| Compound | Symmetry | System | lab value | Theory | Remark | Result |
|---|---|---|---|---|---|---|
| beta-cristobalite SiO2 | #122 | +1% biaxial strain in the (001) plane | unstrained SiO2 (amorphous, fused quartz glass): density = 2.2 g/cm³ (293 K); unstrained SiO2 (β-cristobalite, I-42d): a = 5.07, c = 7.17 Å | PBE | - | a-axis lattice constant 5.092 Å; c-axis lattice parameter 7.357 Å; ρ 2.092 g/cm3; average nearest-neighbor distance ⟨dNN⟩ 1.625 Å; shortest Si–neighbor distance in the first coordination shell 1.625 Å; longest center-to-vertex distance in the Si coordination polyhedron 1.625 Å |
| tetragonal Ti2SrBaO6 | #123 | +3.6% biaxial strain in the (110) plane, other dimensions held | - | PBEsol | doubtful | hole effective mass mh* harmonically averaged over directions 1.173 mₑ |
| trigonal ReMo3S5Se3 | #156 | +1.6% biaxial strain in the (0001) plane, other dimensions held | - | LDA | - | max. atomic spin moment ms 0.000 μ_B |
| rhombohedral Ti2MnCdO6 | #148 | R-3 order with 100% unlike pairs | - | PBE+rVV10L+U | - | magnetization M 0.50 μ_B/atom |
| cubic LuBaNa3Se4 | #215 | +1.5% uniaxial strain along [001] | - | PBEsol | - | electron band mass 0.31 mₑ |
| ZrSiC2 | P3m1 | - | - | MACE-MPA-0 (machine-learned potential) | - | volume 13.6 Å³/atom |
| monoclinic Ni3Pt | #10 | at 4 GPa | - | PBE | - | a-axis lattice constant 2.575 Å; b lattice parameter 4.290 Å; c-axis lattice parameter 4.423 Å; ρ 12.63 g/cm3; average nearest-neighbor distance ⟨dNN⟩ 2.484 Å; shortest Ni–neighbor distance in the first coordination shell 2.471 Å |
| monoclinic GaAlCs2S4 | #5 | +2.4% biaxial strain in the (001) plane | - | rev-vdW-DF2 | - | volume 32.1 Å³/atom |